{"formula": "hydroxylated monoclinic HfO2(-111), with 2.3 terminal OH and 2.3 bridging OH per nm²", "case": "surface O atom (bonded to 2 Hf, and to In of the adsorbate; 0.7 Å below the adsorbate-free surface's top heavy atom) beside the adsorbed product of the step O-H* + InMe3 → O-InMe2* + CH4, coverage 0.76 per nm²", "xc": "r²SCAN ΔSCF on r²SCAN+rVV10 geometries", "remark": "its lab check passed, but had no case like this; the product may have lower forms", "O 1s core ionization energy (relative to the vacuum level of the surface with no adsorbate, calibrated using one experimental peak) [eV]": 534.85, "O 1s binding energy shift relative to the substrate peak [eV]": -0.35, "O 1s CLS in the initial-state approximation, relative to the substrate peak [eV]": -0.43, "core-hole screening contribution to the O 1s BE shift relative to the substrate signal [eV]": 0.08}
{"formula": "bare α-Al₂O₃ (0001) substrate", "case": "O atom (bonded to C, and to Al of the surface) of intact adsorbed COS, coverage 0.73 per nm²", "xc": "PBEsol ΔSCF on r²SCAN+rVV10 geometries", "remark": "its lab check passed, but had no case like this", "O 1s core ionization energy (relative to the vacuum level of the surface with no adsorbate, calibrated using one experimental peak) [eV]": 537.96, "O 1s binding energy shift relative to the substrate peak [eV]": 2.50}
{"formula": "clean anatase-TiO₂(101) slab", "case": "surface O atom (bonded to 2 Ti, and to Al of the adsorbate; level with the adsorbate-free surface's top heavy atom) beside intact adsorbed AlMe2Cl, coverage 0.86 per nm²", "xc": "HSE06 ΔSCF on r²SCAN+rVV10 geometries", "remark": "its lab check passed, but had no case like this", "O 1s core ionization energy (relative to the vacuum level of the surface with no adsorbate, calibrated using one experimental peak) [eV]": 536.11, "O 1s binding energy shift relative to the substrate peak [eV]": 0.46}
{"formula": "low-cristobalite SiO₂ (101) facet terminated by single silanols at 4.9/nm²", "case": "surface O atom (bonded to H and Si, and to Ta of the adsorbate; donating an H bond to O; 0.1 Å below the adsorbate-free surface's top heavy atom) beside the adsorbed product of the step O-TaCl4* + NH3 → O-TaCl3(NH2)* + HCl (earlier: TaCl5 binds at O-H and loses Cl as HCl), coverage 0.61 per nm²", "xc": "PBEsol ΔSCF on r²SCAN+rVV10 geometries", "remark": "its lab check passed, but had no case like this; the product may have lower forms", "O 1s core ionization energy (relative to the vacuum level of the surface with no adsorbate, calibrated using one experimental peak) [eV]": 539.08, "O 1s binding energy shift relative to the substrate peak [eV]": 1.14}